DFT results

| formula | space group | system | method | remark | result |
|---|---|---|---|---|---|
| In3PSb2 (010) | Cm, No. 8 | 6.7 Å film | WC | doubtful: it includes the strain energy of another functional's geometry | E_surf 0.54 J m⁻² |
| F6K2NaRh (110) | Fm-3m, No. 225 | 8.9 Å film | DFT-HSE06 | - | calculated VBM–CBM gap 4.07 eV |
| Al2AsIn2Sb3 (11-20) | P3m1, No. 156 | 4.4 Å film | DFT-r2SCAN | - | IP 5.48 eV |
| La2Cu2GeSn | P-6m2 | (11-20) surface, 8.8 Å film | vdW-DF3-opt1 | doubtful | mean density of states in a window of roughly ±0.2 eV centred on EF 0.512 states/eV per atom |